Computed values

| Crystal | System | Functional | Remark | Result |
|---|---|---|---|---|
| amorphous Al2O3 with 7.2 OH per nm² | reaction MoCl5 → MoCl4* + Cl* at a full inhibitor layer of acetic acid (bound by AcOH + OH* → C2H3O2* + H2O; 5.4 per nm²), 1.11 nm² cell | rev-vdW-DF2//r2SCAN+rVV10 | not checked against measurements; from a constrained structure, not a true saddle; one patch of a glass that a learned potential made; the reference layer relaxed to a lower form; the slab has a lower form | TS energy relative to separated reactants 2.94 eV; activation energy Ea referenced to the adsorbed state 3.88 eV; ΔETS = ETS(with inhibitor) − ETS(without inhibitor), best site on each surface 4.35 eV |
| Ru (0001), bare | reaction Ru(tmm)(CO)3 → Ru(tmm)(CO)3* (between the inhibitors; Ru(tmm)(CO)3 = tricarbonyl(trimethylenemethane)ruthenium) at a full inhibitor layer of acetylacetone (enol) (bound by Hacac → C5H7O2* + ½ H2; 2.5 per nm²), less one molecule per cell,, 1.57 nm² supercell | rev-vdW-DF2//r2SCAN+rVV10 | not checked against measurements; the top may be a constrained point on the way into the layer | TS energy relative to separated reactants -0.32 eV; activation energy Ea referenced to the adsorbed state 0.32 eV |
| amorphous HfO2 with 6.7 OH/nm² | reaction Hf(NMe2)4 → HfC8H24N4(H)* (in which the surface's O-H bond parts, with what it took from the surface in brackets; Hf(NMe2)4 = tetrakis(dimethylamido)hafnium) at a full inhibitor layer of butylphosphonic acid (bound by BuPO3H2 + OH* → PC4H10O3* + H2O; 3.3 per nm²), 1.19 nm² supercell | ωB97M-V//r2SCAN+rVV10 | not checked against measurements; an unconfirmed saddle; one patch of a glass that a learned potential made | TS energy relative to separated reactants 0.39 eV; activation energy Ea referenced to the adsorbed state 1.26 eV; ΔETS = ETS(with inhibitor) − ETS(without inhibitor), best site on each surface 3.03 eV |
| amorphous SiO2 with 4.1 OH/nm² | reaction O-H* + Ru(tmm)(CO)3 → O-Ru(CO)3(tmm·H)* (Ru(tmm)(CO)3 = tricarbonyl(trimethylenemethane)ruthenium) at a full inhibitor layer of butylphosphonic acid (bound by BuPO3H2 + OH* → PC4H10O3* + H2O; 3.4 per nm²), less one molecule per cell,, 1.45 nm² supercell | HSE06-D3(BJ)//r2SCAN+rVV10 | not checked against measurements; one patch of a glass that a learned potential made; the slab has a lower form | TS energy relative to separated reactants 1.12 eV; activation energy Ea referenced to the adsorbed state 1.83 eV; ΔETS = ETS(with inhibitor) − ETS(without inhibitor), best site on each surface 1.00 eV; energy of the adsorbed products relative to the separated reactants 0.17 eV |
| amorphous Si3N4 with surface densities of 4.3 NH2 and 4.3 NH per nm² | reaction N-H* + MoO2Cl2 → N-MoO2Cl* + HCl at a full inhibitor layer of CF3C2H4SH (bound by CF3C2H4SH + NH2* → C3H4SF3* + NH3; 3.4 per nm²), 1.16 nm² supercell | r2SCAN+rVV10 | not checked against measurements; an unconfirmed saddle; its edge-sharing tetrahedra may be unusually reactive; one patch of a glass that a learned potential made; the slab has a lower form | TS energy relative to separated reactants 0.87 eV; activation energy Ea referenced to the adsorbed state 1.43 eV |
| amorphous TiO2 with 4.1 OH/nm² | reaction O-H* + Ru(EtCp)2 → O-Ru(EtCp)* + EtCpH (Ru(EtCp)2 = bis(ethylcyclopentadienyl)ruthenium) at a full inhibitor layer of aniline (bound by aniline + OH* → C6H6N* + H2O; 2.7 per nm²), 1.46 nm² supercell | r2SCAN+rVV10 | not checked against measurements; one patch of a glass that a learned potential made | TS energy relative to separated reactants 1.49 eV; activation energy Ea referenced to the adsorbed state 2.59 eV; ΔETS = ETS(with inhibitor) − ETS(without inhibitor), best site on each surface 1.08 eV; energy of the adsorbed products relative to the separated reactants 0.41 eV; energy of the separated products relative to the separated reactants 1.65 eV |
| amorphous hydrogenated silicon carbonitride (a-SiCN:H) containing 39 at.% hydrogen (Si36N22C28H54 model) | reaction Si-C + HCl → Si-Cl + H-C of one molecule with one Si-C bond, at one 1.89 Å bond picked for a low transition state and for a low product, with the attacked Si bonded to 1 H, 1 N and 2 C, and the leaving C to 1 H and 3 Si at angles of 90°, 110° and 146° to the bond | r2SCAN on r2SCAN+rVV10 geometries | barely checked against measurements; the glass is a bond-switching model; probably about 0.2 eV too low, to judge by coupled cluster on molecules; the highest of 2 saddles | reaction barrier measured from the free molecule and the empty glass 0.60 eV; ETS − E(lowest state of the molecule beside the bond) 0.82 eV |
| OSG (SiCOH) with one methyl group per three Si atoms (modeled as Si30C10O55H30) | reaction Si-CH3 + HCl → Si-Cl + CH4 of one molecule with one Si-CH3 bond, one site picked for a low-lying TS, d(Si–C) = 1.84 Å, attacked Si bound to 3 O + 1 C, leaving C to 3 H + 1 Si, ∠Si–C–X = 111°, 111°, 111° | PBE0-D3(BJ) on r2SCAN+rVV10 geometries | barely checked against measurements; the glass is a bond-switching model; probably about 0.2 eV too low, to judge by coupled cluster on molecules | reaction barrier measured from the free molecule and the empty glass 1.59 eV; ETS − E(lowest state of the molecule beside the bond) 2.02 eV |
| amorphous HfSiO4 network | reaction Hf-O + H2O → Hf-OH + H-O of one molecule with one Hf-O bond, at one representative 2.24 Å Hf–O bond, attacked Hf coordinated by 6 O, leaving O by 1 Si and 2 Hf at 104° and 127° to that bond | PBE0-D3(BJ) on r2SCAN+rVV10 geometries | barely checked against measurements; a learned potential made the glass; other bonds change too; probably about 0.2 eV too low, to judge by coupled cluster on molecules; the search is unsure in glasses with a metal; the attacked bond doesn't fully break | reaction barrier measured from the free molecule and the empty glass 0.40 eV |
| Cu (111), bare | reaction HfCp(NMe2)3 → C11H22HfN3* + H* (by C-H scission; HfCp(NMe2)3 = (cyclopentadienyl)tris(dimethylamido)hafnium) at a full inhibitor layer of iodoethane (bound by EtI → C2H5* + I*; 2.7 per nm²), 1.48 nm² supercell | rev-vdW-DF2//r2SCAN+rVV10 | not checked against measurements; an unconfirmed saddle; the inhibitors move aside, over an unknown barrier | TS energy relative to separated reactants 0.21 eV; activation energy Ea referenced to the adsorbed state 0.90 eV; ΔETS = ETS(with inhibitor) − ETS(without inhibitor), best site on each surface 0.55 eV |
| bare TiN(100) | reaction Ru(tmm)(CO)3 → Ru(tmm)(CO)2* + CO* (Ru(tmm)(CO)3 = tricarbonyl(trimethylenemethane)ruthenium) at a full inhibitor layer of HCOOH (bound by HCOOH → CHO2* + ½ H2; 5.6 per nm²), less one molecule per cell,, 1.78 nm² cell | r2SCAN+rVV10 | not checked against measurements; from a constrained structure, not a true saddle; its electronic state is in doubt; the top may be a constrained point on the way into the layer | TS energy relative to separated reactants 0.39 eV; activation energy Ea referenced to the adsorbed state 1.43 eV; ΔETS = ETS(with inhibitor) − ETS(without inhibitor), best site on each surface 1.16 eV |
| Mo (110), bare | reaction SiH2(NEt2)2 → C8H21N2Si* + H* (by C-H scission; SiH2(NEt2)2 = bis(diethylamino)silane) at a full inhibitor layer of butanethiol (bound by BuSH → C4H9S* + ½ H2; 5.9 per nm²), 1.54 nm² supercell | r2SCAN+rVV10 | not checked against measurements; from a constrained structure, not a true saddle | TS energy relative to separated reactants 4.57 eV; activation energy Ea referenced to the adsorbed state 5.09 eV; ΔETS = ETS(with inhibitor) − ETS(without inhibitor), best site on each surface 7.52 eV |
| W (110), bare | reaction HfCp(NMe2)3 → C11H22HfN3* + H* (by C-H scission; HfCp(NMe2)3 = (cyclopentadienyl)tris(dimethylamido)hafnium) at a full inhibitor layer of butanethiol (bound by BuSH → C4H9* + S* + ½ H2; 2.7 per nm²), 1.48 nm² supercell | r2SCAN+rVV10 | not checked against measurements; an unconfirmed saddle; the inhibitors move aside, over an unknown barrier | TS energy relative to separated reactants 0.65 eV; activation energy Ea referenced to the adsorbed state 1.56 eV; ΔETS = ETS(with inhibitor) − ETS(without inhibitor), best site on each surface 3.86 eV |